DFT results

the reaction Al(hfac)(CH3)* → Al(hfac)* + CH3* on Ru(0001), hfac: hexafluoroacetylacetonate / harmonic transition-state theory on rev-vdW-DF2 (remark: this method missed its lab check on barriers) / 200 °C forward rate constant, log10(k/s⁻¹) 2.9 / 300 °C forward rate constant, log10(k/s⁻¹) 4.5 / 400 °C forward rate constant, log10(k/s⁻¹) 5.6 / log10 k_b (s⁻¹ per site, unit coverages) at 300 °C 6.1
decomposition of adsorbed Al(acac) to adsorbed Al and adsorbed acac on the (321) surface of molybdenum, acac: acetylacetonate / harmonic transition-state theory on optB88-vdW//rev-vdW-DF2 (remark: the same calculation in rev-vdW-DF2 missed its lab check on barriers; the saddle has no imaginary mode on a rigid slab; DFT didn't follow the whole path) / 200 °C forward rate constant, log10(k/s⁻¹) 2.6 / 300 °C forward rate constant, log10(k/s⁻¹) 4.3 / 400 °C forward rate constant, log10(k/s⁻¹) 5.5 / log10 k_b (s⁻¹ per site, unit coverages) at 300 °C 4.2